Y6Ru4ZnCd (P4/mmm), -1.5% uniaxial strain along [001] by PET-MAD-S 1.6 (machine-learned potential) -> volume per atom 20.9 Å3/atom
MgIn2GeN4 (I-42m) by BLYP -> volume per atom 14.8 Å3/atom